Computed values

Sc₂InN₃ (space group Immm, no. 71) / r2SCAN meta-GGA / Debye temperature from elastic wave velocities 693.5 K
SnSiO₄ (space group Cmmm, no. 65), +1% biaxial strain in the (010) plane / WC / calculated minimum direct energy gap 1.342 eV
TaV₂C (space group Cmcm, no. 63) / LAK (remark: doubtful: it includes the strain energy of another functional's geometry) / ΔHf -0.41 eV/atom
BaSr2ZnSi2O8 (space group P-3m1), -1.5% biaxial strain in the (11-20) plane / r2SCAN meta-GGA / E_strain 4.474 meV/atom / half-trace of the in-plane stress tensor (compression negative) -3.737 GPa
Nb₃Hg (space group Pm3̄n, no. 223) / HSE06 hybrid DFT / wavenumber of the lowest-lying optical phonon at the Brillouin zone centre (negative if imaginary) 26.89 cm-1
rhombohedral Sb (space group R3̄m, no. 166), +0.5% biaxial strain in the (11-20) plane / GGA-PBEsol / E_strain 0.339 meV/atom / half-trace of the in-plane stress tensor (compression negative) 0.417 GPa
Sr₂Ag₄Ga₂SnSi (space group C2, no. 5) / r²SCAN+D3(BJ)-ATM / DOS near EF (about ±0.4 eV) 0.371 states/eV per atom
Cs2GaCl5 (space group I4mm), on the lattice of Cs2InCl5 / r2SCAN meta-GGA / calculated minimum direct energy gap 4.098 eV
YSc₃S₈ (space group P1, no. 1) / HSE06 hybrid DFT / calculated minimum direct energy gap 2.687 eV
ZrMoN (space group P31m, no. 157) / DFT-LDA / DOS near EF (about ±0.2 eV) 0.377 states/eV per atom
Co3Si (space group P63/mmc), +1.2% uniaxial strain along [0001] / HISS (remark: without LO-TO splitting) / top zone-centre optical mode 381 cm-1
SrFeCoP₂ (space group I4̄m2, no. 119) / GGA-PBEsol / C33 112.8 GPa / C44 54.19 GPa / Hill-averaged Poisson ratio 0.236 / longitudinal wave velocity of the polycrystalline aggregate 5.856 km/s / polycrystalline transverse sound velocity 3.441 km/s / Debye temperature from elastic wave velocities 452.0 K
Cd₂SeTe (space group P4̄m2, no. 115), -0.75% uniaxial strain along [001] / r2SCAN meta-GGA / mean ε_trans 0.302 %
CeFeGe3 (space group I4mm), -1% uniaxial strain along [001] / r2SCAN meta-GGA / calculated E_gap 0.00 eV [experiment: unstrained CeFeGe3 (BaNiSn3 type, I4mm): band gap 0 eV (a metal, no gap)]
CsRbCd₂P₂ (space group P4mm, no. 99) / GGA-PBEsol / C13 13.23 GPa / C33 26.65 GPa / C44 11.05 GPa / Hill-averaged Poisson ratio 0.233 / longitudinal wave velocity of the polycrystalline aggregate 2.997 km/s / polycrystalline transverse sound velocity 1.769 km/s
Hf₂Se₃Te (space group P3m1, no. 156) / r²SCAN+D3(BJ) / DOS near EF (about ±0.2 eV) 0.135 states/eV per atom
Ba₂CaCdC₄O₁₂ (space group Pm, no. 6) / GGA-PBEsol / ΔHf -2.11 eV/atom
Ta₃HfC₄ (space group Pmmm, no. 47), on the lattice of Ta3TiC4 / DFT-LDA / DOS near EF (about ±0.2 eV) 0.303 states/eV per atom
V₃Ni₂ (space group I4/mmm, no. 139), -1% uniaxial strain along [001] / DFT-LDA / DOS near EF (about ±0.2 eV) 0.954 states/eV per atom
MgCd₃Zn₂Se₆ (space group P3m1, no. 156) / PBEsol+D3 / directional harmonic mean hole mass ⟨1/mh*⟩⁻¹ 0.273 mₑ
AgIn₂ (space group P4/mmm, no. 123) / HSE06 hybrid DFT / calculated E_gap 0.00 eV [experiment: AgIn2 (C16, I4/mcm): band gap 0 eV (a metal, no gap)]
LiO (space group P4₂/mmc, no. 131) / r2SCAN meta-GGA (remark: doubtful) / Drude plasma frequency for light polarized in the basal plane 1.175 eV
La₃AlO (space group P4/mmm, no. 123) / DFT-LDA / DOS near EF (about ±0.2 eV) 0.945 states/eV per atom
GaAl₅N₃As₃ (space group P3m1, no. 156) / PET-OMAD-S (machine-learned potential) / GH 31.40 GPa / modulus of elasticity (Hill average) 85.15 GPa / C11 129.0 GPa / C12 80.85 GPa / C13 68.83 GPa / C33 202.0 GPa